Calculations on gaseous InMe3(SMe2) (name: (dimethyl sulfide)trimethylindium) with ωB97M-V//ωB97X-D3(BJ) yield a C 2p share of the orbital emptied by vertical ionization of 76 %, a In 5p share of the orbital emptied by vertical ionization of 11 %, a H 1s share of the orbital emptied by vertical ionization of 5 %, a C 2s share of the orbital emptied by vertical ionization of 5 % and a root-mean-square radius of the orbital emptied by vertical ionization of 2.1 Å.
Calculations on gaseous BMe2(OiPr) (name: isopropoxydimethylborane) with ωB97M-V//ωB97X-D3(BJ) yield a C 2p share of the orbital emptied by vertical ionization of 47 %, a O 2p share of the orbital emptied by vertical ionization of 29 %, a H 1s share of the orbital emptied by vertical ionization of 9 %, a B 2p share of the orbital emptied by vertical ionization of 8 % and a root-mean-square radius of the orbital emptied by vertical ionization of 1.8 Å.
With ωB97M-V//ωB97X-D3(BJ), we obtain for gaseous ZnEt2(thf) (name: diethyl(tetrahydrofuran)zinc) a C 2p share of the orbital emptied by vertical ionization of 79 %, a H 1s share of the orbital emptied by vertical ionization of 10 %, a C 2s share of the orbital emptied by vertical ionization of 6 %, a share of the orbital emptied by vertical ionization that lies outside the free atoms' occupied shells of 5 % and a root-mean-square radius of the orbital emptied by vertical ionization of 2.3 Å.
With ωB97M-V//ωB97X-D3(BJ), we obtain for gaseous WCp(CO) (name: carbonyl(cyclopentadienyl)tungsten) (remark: a ground state's spin is unsure) a C 2p share of the orbital emptied by vertical ionization of 45 %, a W 5d share of the orbital emptied by vertical ionization of 35 %, a O 2p share of the orbital emptied by vertical ionization of 14 %, a share of the orbital emptied by vertical ionization that lies outside the free atoms' occupied shells of 6 % and a root-mean-square radius of the orbital emptied by vertical ionization of 2.0 Å.
Calculations on gaseous In(allyl) (name: (allyl)indium) with ωB97M-V//ωB97X-D3(BJ) (remark: a structure keeps a stray imaginary mode) yield a C 2p share of the orbital emptied by vertical ionization of 82 %, a In 5p share of the orbital emptied by vertical ionization of 13 % and a root-mean-square radius of the orbital emptied by vertical ionization of 1.9 Å.
With ωB97M-V//ωB97X-D3(BJ), we obtain for gaseous Ir(CO)4 (name: tetracarbonyliridium) a C 2p share of the orbital emptied by vertical ionization of 49 %, a O 2p share of the orbital emptied by vertical ionization of 23 %, a Ir 5d share of the orbital emptied by vertical ionization of 11 %, a C 2s share of the orbital emptied by vertical ionization of 7 %, a share of the orbital emptied by vertical ionization that lies outside the free atoms' occupied shells of 9 % and a root-mean-square radius of the orbital emptied by vertical ionization of 2.2 Å.
Calculations on gaseous SiH3(iPr) (name: isopropylsilane) with ωB97M-V//ωB97X-D3(BJ) yield a C 2p share of the orbital emptied by vertical ionization of 51 %, a H 1s share of the orbital emptied by vertical ionization of 26 %, a Si 3p share of the orbital emptied by vertical ionization of 19 % and a root-mean-square radius of the orbital emptied by vertical ionization of 1.8 Å.
Calculations on gaseous CFI2 (name: fluorodiiodomethyl radical) with ωB97M-V//ωB97X-D3(BJ) yield a C 2p share of the orbital emptied by vertical ionization of 44 %, a I 5p share of the orbital emptied by vertical ionization of 38 %, a F 2p share of the orbital emptied by vertical ionization of 8 %, a C 2s share of the orbital emptied by vertical ionization of 6 % and a root-mean-square radius of the orbital emptied by vertical ionization of 1.9 Å.
Calculations on gaseous IrCp(CO)(NCMe) (name: (acetonitrile)(carbonyl)(cyclopentadienyl)iridium) with ωB97M-V//ωB97X-D3(BJ) yield a C 2p share of the orbital emptied by vertical ionization of 49 %, a Ir 5d share of the orbital emptied by vertical ionization of 41 %, a O 2p share of the orbital emptied by vertical ionization of 6 % and a root-mean-square radius of the orbital emptied by vertical ionization of 2.1 Å.
With ωB97M-V//ωB97X-D3(BJ), we obtain for gaseous 4-MeOC6H4NH2 (name: 4-methoxyaniline) a C 2p share of the orbital emptied by vertical ionization of 63 %, a N 2p share of the orbital emptied by vertical ionization of 20 %, a O 2p share of the orbital emptied by vertical ionization of 12 % and a root-mean-square radius of the orbital emptied by vertical ionization of 2.2 Å.
With ωB97M-V//ωB97X-D3(BJ), we obtain for gaseous ZnMe(OPh) (name: methyl(phenoxo)zinc) a C 2p share of the orbital emptied by vertical ionization of 73 %, a O 2p share of the orbital emptied by vertical ionization of 24 % and a root-mean-square radius of the orbital emptied by vertical ionization of 2.0 Å.
Calculations on gaseous ZnMe2(thf) (name: dimethyl(tetrahydrofuran)zinc) with ωB97M-V//ωB97X-D3(BJ) yield a C 2p share of the orbital emptied by vertical ionization of 86 %, a C 2s share of the orbital emptied by vertical ionization of 7 %, a share of the orbital emptied by vertical ionization that lies outside the free atoms' occupied shells of 5 % and a root-mean-square radius of the orbital emptied by vertical ionization of 2.0 Å.
With ωB97M-V//ωB97X-D3(BJ), we obtain for gaseous InEt (name: ethylindium) a C 2p share of the orbital emptied by vertical ionization of 40 %, a In 5p share of the orbital emptied by vertical ionization of 25 %, a In 5s share of the orbital emptied by vertical ionization of 21 %, a H 1s share of the orbital emptied by vertical ionization of 6 %, a share of the orbital emptied by vertical ionization that lies outside the free atoms' occupied shells of 5 % and a root-mean-square radius of the orbital emptied by vertical ionization of 2.1 Å.
With ωB97M-V//ωB97X-D3(BJ), we obtain for gaseous ZnEt2(OMe2) (name: (dimethyl ether)diethylzinc) a C 2p share of the orbital emptied by vertical ionization of 79 %, a H 1s share of the orbital emptied by vertical ionization of 10 %, a C 2s share of the orbital emptied by vertical ionization of 6 %, a share of the orbital emptied by vertical ionization that lies outside the free atoms' occupied shells of 5 % and a root-mean-square radius of the orbital emptied by vertical ionization of 2.3 Å.
Calculations on gaseous C6H5Br (name: bromobenzene) with ωB97M-V//ωB97X-D3(BJ) yield a C 2p share of the orbital emptied by vertical ionization of 69 %, a Br 4p share of the orbital emptied by vertical ionization of 29 % and a root-mean-square radius of the orbital emptied by vertical ionization of 2.2 Å.
Calculations on gaseous ZnMe(CH2SiMe3) (name: methyl(trimethylsilylmethyl)zinc) with ωB97M-V//ωB97X-D3(BJ) yield a C 2p share of the orbital emptied by vertical ionization of 87 %, a C 2s share of the orbital emptied by vertical ionization of 4 %, a share of the orbital emptied by vertical ionization that lies outside the free atoms' occupied shells of 4 % and a root-mean-square radius of the orbital emptied by vertical ionization of 2.3 Å.